r2SCANh predicts that BiRb4AsI10O30 (C2, no. 5) has a computed direct band gap of 4.22 eV, a computed energy gap including spin-orbit interaction of 4.00 eV, a calculated density of 4.89 g/cc and a formation energy with respect to competing phases of 27 meV per atom.
LDA gives a (0001)-oriented IrMg2Si surface (P6_3/mmc, no. 194) a surface energy γ of 0.99 J/m².
r²SCAN predicts that Ga2Si2O7 (C2/c, no. 15) has a hydrogenic donor binding energy of 136.7 meV, a donor Bohr radius of 7.2 Å and a static dielectric constant for point-charge screening of 7.4.
r2SCAN+rVV10 predicts that the (021) surface of ReO2F3 (Cmce) has a surface energy γ of 0.13 J/m².